Simulation summary

r2SCAN run on Mo3V3B4 [C2], substitutional Nb impurity at the vanadium site (6-fold site), sublattice concentration 1/9 finished: length of lattice vector a = 8.269 Å, lattice parameter b = 8.309 Å, unit cell dimension c = 3.115 Å, average of the 6 shortest interatomic distances from the doping site = 2.358 Å, atomic volume change ΔΩ/Ω_0 = 1.504 %
HSE12s run on Sn6AuPd8 [R-3], (0001)-oriented surface, 10.9 Å slab finished: calculated band-gap energy = 0.00 eV
BEEF-vdW run on Rb2CaBr4 [C2/m], Se substituting for Br (next to 2 Ca), 1 in 20 finished: total spin magnetic moment of the cell = 1.009 μB, maximum local spin moment = 0.494 μB
vdW-DF-cx run on ordered Ga0.4Al0.6P0.2As0.8 [R3m], substitutional Zn impurity at the Al site (site 2 of 3), sublattice concentration 1/21 (remark: doubtful: it includes the strain energy of another functional's geometry) finished: substitution energy E_sub = 1.25 eV
r2SCAN run on Ba4MgIn [P4/mmm], neutral Mg-on-Ba antisite (13-fold site), 24-atom cell, from the pure elements finished: E_form = 0.87 eV
HSE06 run on Al6Ag5 [C2/m], (100)-oriented surface, 9.3 Å slab finished: mean density of states in a window of roughly ±0.2 eV centred on E_F = 0.239 states/eV per atom
MACE-MPA-0 (machine-learned potential) run on Pt7ZnV [Imm2] finished: G_Hill = 73.42 GPa, Hill-averaged Young's modulus = 199.5 GPa, max. Γ phonon freq. (computed cell) = 199.7 cm⁻¹, alloy formation enthalpy from the I4/mmm parent compounds VZn8 and VPt8 = -105.2 meV per atom, ν_VRH = 0.358, longitudinal sound velocity v_l (polycrystalline) = 4.288 km s⁻¹
HSE06 run on Sn6Pd4La [I-42m], (001)-oriented surface, 10.0 Å slab finished: mean density of states in a window of roughly ±0.2 eV centred on E_F = 0.298 states/eV per atom